formula & space group & method & CBM effective mass [mₑ] \\
\hline
Cs$_5$K$_3$Cl$_8$ & R$\bar{3}$m, #166 & r²SCAN+rVV10 & 0.45 \\
C$_{24}$H$_{26}$Br$_2$Si$_2$ & P$\bar{1}$, #2 & r²SCAN+rVV10 & 26.00 \\
SbSe$_2$ & C2/m, #12 & r²SCAN+rVV10 & 0.31 \\
KEu(SeO$_3$)$_2$ & C2/c, #15 & r2SCAN & 46.00 \\
C$_{22}$H$_{28}$N$_2$O$_4$ & P$\bar{1}$, #2 & r²SCAN+rVV10 & 12.00 \\
Sr$_3$ScBi$_3$ & C2/m, #12 & r²SCAN+rVV10 & 0.97 \\
cadmium diphosphide & Pna2$_1$, #33 & r2SCAN & 0.65 \\
KCuP$_2$O$_6$ & C2/c, #15 & r2SCAN & 0.67 \\
RbMg4Sb2As & P4/mmm & r²SCAN+rVV10 & 0.31 \\
TlSrCrCl6 & P-31c & r²SCAN+U+rVV10 & 4.30 \\
CsSnAsBr$_6$ & P312, #149 & r²SCAN+rVV10 & 1.00 \\
wurtzite beryllium telluride & - & r2SCAN & 0.36 \\
Au$_3$AsS$_3$ & R3c, #161 & r2SCAN & 0.41 \\
YTeO$_4$F & C2/m, #12 & r2SCAN & 0.79 \\
Na$_4$HgAs$_2$ & R$\bar{3}$m, #166 & r²SCAN+rVV10 & 0.22 \\
Cs$_2$MnSe$_2$ & Ibam, #72 & r²SCAN+rVV10 & 0.41 \\
GeSeBr2 & Pnna & r²SCAN+rVV10 & 0.53 \\
Gd5O4(TeO3)2I3 & C2/m & r2SCAN & 1.60 \\
K2ReBr2Cl4 & C2/m & r²SCAN+rVV10 & 2.50 \\
ZnMn$_2$GeO$_6$ & R3, #146 & r²SCAN+U & 1.90 \\
SrGaMoO$_5$ & C2/c, #15 & r²SCAN+U & 2.40 \\
pyrite-type GeN$_2$ & Pa$\bar{3}$, #205 & r2SCAN & 0.55 \\
BeGeAsP & Cc & r2SCAN & 0.38 \\
C4H6AgN3 & Pna21 & r²SCAN+rVV10 & 1.20 \\